First-principles data

## Sr4AlTaO8 (Cmmm, #65)
r2SCAN results
shear modulus: 80 GPa
E: 202 GPa

## Cu2As (P6_3/mmc, #194)
r²SCAN+rVV10 results
mass per unit volume: 7.33 g/cm^3
cohesion energy: 3.77 eV atom⁻¹
density of states at the Fermi level: 0.325 per eV per atom